According to r2SCAN+U, Ba$_{3}$La$_{7}$Cr$_{7}$Ti$_{3}$O$_{30}$ (P1) has an effective density of states in the valence band at 300 K of 7e+20 cm⁻³, an energy separation to the next valence band of the same spin of 0.00 eV and an energy separation between the spin-up and spin-down valence-band maxima of 0.02 eV.

At the r2SCAN level, TiTaVIr (F$\bar{4}$3m) shows a 11 component of the elastic stiffness tensor in Voigt notation of 356 GPa, a 12 component of the elastic stiffness tensor in Voigt notation of 144 GPa and a 44 component of the elastic stiffness tensor in Voigt notation of 89.7 GPa.

According to r2SCAN, ordered Zr$_{2.5}$Ti$_{0.5}$Au (P$\bar{4}$m2) has a net magnetic moment μ of 0.00 μB/atom.

According to r2SCAN+U, BaScCr$_{2}$O$_{8}$ (P$\bar{3}$m1) has a Ba-site V$_{zz}$ of -15.6 ×10²¹ V/m², a Ba quadrupolar asymmetry parameter η$_{Q}$ of 0.01, a Ba quadrupolar coupling magnitude of 89.0 MHz, a highest Ba NQR frequency of 44.5 MHz, a Sc-site V$_{zz}$ of -2.20 ×10²¹ V/m² and a Sc quadrupolar asymmetry parameter η$_{Q}$ of 0.04.

According to r2SCAN, Sr$_{2}$CaPt$_{7}$B$_{2}$ (R$\bar{3}$m) has a formation enthalpy of -0.89 eV atom⁻¹.

According to r2SCAN+rVV10, C$_{12}$H$_{8}$Br$_{2}$N$_{2}$O$_{2}$Os (Pc) has a c-axis hole effective mass of 1.8 mₑ and a hole effective mass along the b axis of 7.0 mₑ.

According to r2SCAN, Na4OsN3 (Cc) has a formation enthalpy of -0.22 eV atom⁻¹.

According to HSE06, Fe$_{2}$(O$_{2}$)F$_{5}$ (Imma) has a magnitude of the largest Fe magnetic moment within atomic spheres of 4.13 μB, a magnitude of the largest O magnetic moment within atomic spheres of 0.51 μB and a magnitude of the largest F magnetic moment within atomic spheres of 0.15 μB.